Simulation summary

According to r2SCAN meta-GGA, W on Si's site near the interface of SiO2 on Si(001) (model 3) (1.4 Å into the amorphous SiO2 from interface 2, at a site bonded to 4 O, Fermi level at the VBM of Si, against bcc W and Si) (remark: one site in one model; includes a wider rearrangement of the stack; not checked against measurements) has a formation energy (charge -1) of 6.29 eV.

According to r2SCAN+rVV10//rev-vdW-DF2, NH2NH on Mo(110) with 6.2 preadsorbed I atoms per nm² (slab cell with a surface area of 1.12 nm²) (remark: the same calculation in rev-vdW-DF2 missed its lab check on clean surfaces) has a formation energy (against NH3(g) and H2(g)) of 0.49 eV and a change in adsorption energy from the clean surface (positive if weaker) of 0.84 eV.

At the optB88-vdW//rev-vdW-DF2 level, Ir(C2H4)2Cp adsorbed on Ir(211) precovered with 4.4 CO per nm² (slab cell with a surface area of 1.82 nm²) (remark: the same calculation in rev-vdW-DF2 missed its lab check on clean surfaces) shows a formation energy (against Ir(C2H4)2Cp(g)) of -3.57 eV and a change in adsorption energy from the clean surface (positive if weaker) of 1.17 eV.

According to r2SCAN meta-GGA, Nb replacing Hf near the interface of an amorphous HfO2 layer on amorphous SiO2 (0.2 Å into the amorphous HfO2 from interface 2, at a site bonded to 7 O, Fermi level at the VBM of amorphous HfO2, against bcc Nb and hcp Hf) (remark: one site in one model; not checked against measurements) has a formation energy (charge +1) of 0.84 eV and a formation energy (charge 0) of 3.32 eV.

According to HSE06 (relaxed in HSE06), amorphous indium gallium zinc oxide (In:Ga:Zn = 1:4:1 in atomic ratio) with interstitial oxygen (at a site where it rests at charge 0 as a peroxide ion, with O bonded to Ga at 2.06 Å, In at 2.26 Å, Zn at 2.29 Å, and O bonded to Ga at 1.97 Å, In at 2.17 Å, Fermi level at the conduction band minimum, against ½O2) (remark: a learned potential made the glass; not checked against measurements, and a related check on crystals missed; one site in one model) has a formation energy (charge -2) of -1.32 eV.

According to HISS, interstitial H near the HfO2/GaAs(110) interface (0.2 Å into the GaAs from interface 2, the lower (110) face of GaAs against HfO2, bonded to 1 O at charge +1, bonded to 2 Hf at charge -1, Fermi level at the VBM of GaAs, against H2 molecules) (remark: one site in one model; its depth differs with its charge; not checked against measurements) has a formation energy (charge -1) of 1.43 eV.

According to HSE06 hybrid DFT, a Ge vacancy near the interface of SiO2 on Ge(001) (0.8 Å into the Ge from interface 1, at a site bonded to 2 Ge + 2 O, Fermi level at the VBM of Ge, against Ge) (remark: one site in one model; includes a wider rearrangement of the stack; not converged with the cell's size; not checked against measurements) has a formation energy (charge +1) of 2.65 eV and a formation energy (charge 0) of 2.37 eV.

At the r2SCAN meta-GGA level, Ge replacing Al near the interface of an amorphous Al2O3 layer on amorphous InGaZnO4 (0.5 Å into the amorphous Al2O3 from interface 2, at a site bonded to 4 O, Fermi level at the VBM of amorphous InGaZnO4, against Ge and fcc Al) (remark: one site in one model; not checked against measurements) shows a formation energy (charge +1) of 2.33 eV.

According to r2SCAN meta-GGA, a Ga-site vacancy close to the interface of SiO2 on the polar GaN faces (GaN/SiO2, Ga-polar (0001) GaN at interface 1, 3.3 Å into GaN, 4×N coordination, EF at VBM of GaN, against α-Ga) (remark: one site in one model; not converged with the cell's size; not checked against measurements) has a formation energy (charge -2) of 8.90 eV and a formation energy (charge -3) of 10.58 eV.

According to rev-vdW-DF2, CH3CCH2/NiAl(100) (Al-terminated) (remark: this method missed its lab check) has a formation energy (against CH4(g) and H2(g)) of 1.78 eV.

At the optB88-vdW//rev-vdW-DF2 level, Rh(CH2CHCH) adsorbed on Al/Rh-terminated RhAl(110) precovered with 11.9 Al per nm² (1.01 nm² cell) (remark: the same calculation in rev-vdW-DF2 missed its lab check on clean surfaces) shows a formation energy (against Rh(s), CH4(g) and H2(g)) of 1.05 eV.

According to HSE06 hybrid DFT, an O vacancy near the interface of amorphous La2O3 on amorphous HfO2 (5.4 Å into the amorphous HfO2 from interface 1, at a site bonded to 3 Hf, Fermi level at the VBM of amorphous La2O3, against O2 molecules) (remark: one site in one model; not converged with the cell's size; a lower structure may be missing; not checked against measurements) has a formation energy (charge +2) of -1.77 eV.

According to HISS, an O vacancy near the interface of GeO2 on Ge(110) (2.0 Å into the amorphous GeO2 from interface 1, at a site bonded to 2 Ge, Fermi level at the VBM of Ge, against O2 molecules) (remark: one site in one model; not checked against measurements) has a formation energy (charge 0) of 3.10 eV.

According to HSE06 hybrid DFT, H interstitial near the amorphous Al2O3/amorphous SiO2 interface (amorphous SiO2 layer, 4.3 Å away from interface 2, bonded to 1 oxygen when the charge is +1 and to 1 silicon when it is -1, Fermi level at the top of the valence band of amorphous Al2O3, with respect to H2 molecules) (remark: one site in one model; its depth differs with its charge; not checked against measurements) has a formation energy (charge +1) of -2.66 eV.

According to HSE06 hybrid DFT, Ga on Al's site near the interface of amorphous Al2O3 on amorphous InGaZn4O7 (1.8 Å into the amorphous Al2O3 from interface 2, at a site bonded to 5 O, Fermi level at the VBM of amorphous InGaZn4O7, against α-Ga and fcc Al) (remark: one site in one model; not converged with the cell's size; a hybrid's energy for a metal is a doubtful reference; not checked against measurements) has a formation energy (charge +2) of 1.66 eV.

According to HISS, V_As near the In0.5Ga0.5As/InP(001) interface, with the In0.5Ga0.5As pseudomorphic (0.8 Å into the In0.5Ga0.5As from interface 1, at a site bonded to 1 Ga + 3 In, Fermi level at the VBM of In0.5Ga0.5As, against grey As) (remark: one site in one model; not converged with the cell's size; not checked against measurements) has a formation energy (charge -2) of 5.57 eV and a formation energy (charge -3) of 7.00 eV.